Q: What does r2SCAN give for Ga2 Pd1 Rh1 Ti2 [P-6m2]?
A: The second-order elastic constant C11 is 288 GPa, the second-order elastic constant C12 is 146 GPa, the second-order elastic constant C13 is 99.7 GPa, the second-order elastic constant C33 is 238 GPa and the second-order elastic constant C44 is 25.5 GPa.

Task: estimate the r2SCAN result for Al1 Pt1 Rh1 [Pnma].
Answer: second-order elastic constant C11 338 GPa, second-order elastic constant C12 163 GPa, second-order elastic constant C13 153 GPa, second-order elastic constant C22 338 GPa, second-order elastic constant C23 194 GPa and second-order elastic constant C33 345 GPa

Task: estimate the r2SCAN+U result for As1 Ce1 O3 [P2_1/c].
Answer: second-order elastic constant C44 44.4 GPa, second-order elastic constant C55 56.8 GPa, second-order elastic constant C66 48.2 GPa, second-order elastic constant C15 9.1 GPa, second-order elastic constant C25 -5.6 GPa and second-order elastic constant C35 15.3 GPa

Q: What does r2SCAN give for Ag7 Ca3 Zn2 [R-3m]?
A: The second-order elastic constant C11 is 86.8 GPa, the second-order elastic constant C12 is 56.9 GPa, the second-order elastic constant C13 is 55.5 GPa, the second-order elastic constant C33 is 103 GPa, the second-order elastic constant C44 is 22.2 GPa and the second-order elastic constant C14 is 6.2 GPa.

Q: What does r2SCAN+rVV10 give for spinel Y2CdSe4 [Fd-3m]?
A: The second-order elastic constant C11 is 75.7 GPa, the second-order elastic constant C12 is 52.0 GPa and the second-order elastic constant C44 is 25.4 GPa.

Task: estimate the r2SCAN result for Pd2 Sc1 Zr1 [P4/mmm].
Answer: second-order elastic constant C11 146 GPa, second-order elastic constant C12 112 GPa, second-order elastic constant C13 123 GPa, second-order elastic constant C33 172 GPa, second-order elastic constant C44 39.7 GPa and second-order elastic constant C66 42.0 GPa

Task: estimate the r2SCAN+U result for Fe5 O24 P6 W1 [P1].
Answer: second-order elastic constant C11 188 GPa, second-order elastic constant C12 118 GPa, second-order elastic constant C13 114 GPa, second-order elastic constant C22 204 GPa, second-order elastic constant C23 107 GPa and second-order elastic constant C33 218 GPa

Task: estimate the r2SCAN result for Sr3Ga2 [C2/c].
Answer: second-order elastic constant C11 46.5 GPa, second-order elastic constant C12 15.5 GPa, second-order elastic constant C13 21.1 GPa, second-order elastic constant C22 40.1 GPa, second-order elastic constant C23 18.8 GPa and second-order elastic constant C33 52.1 GPa

Task: estimate the r2SCAN result for Ca1 O1 Se1 Zn1 [P6_3mc].
Answer: second-order elastic constant C11 126 GPa, second-order elastic constant C12 53.3 GPa, second-order elastic constant C13 42.7 GPa, second-order elastic constant C33 97.3 GPa and second-order elastic constant C44 30.8 GPa

Q: What does r2SCAN give for As2 Cu3 Y1 [P-3m1]?
A: The second-order elastic constant C11 is 202 GPa, the second-order elastic constant C12 is 80.8 GPa, the second-order elastic constant C13 is 62.1 GPa, the second-order elastic constant C33 is 163 GPa, the second-order elastic constant C44 is 21.9 GPa and the second-order elastic constant C14 is 37.2 GPa.

Q: What does r2SCAN give for Au1 Pt1 Sb4 [P2_1/c]?
A: The second-order elastic constant C11 is 178 GPa, the second-order elastic constant C12 is 52.8 GPa, the second-order elastic constant C13 is 53.9 GPa, the second-order elastic constant C22 is 180 GPa, the second-order elastic constant C23 is 55.4 GPa and the second-order elastic constant C33 is 179 GPa.

Q: What does r2SCAN give for Ti4Ga5Sn [P4/m]?
A: The second-order elastic constant C16 is -3.5 GPa.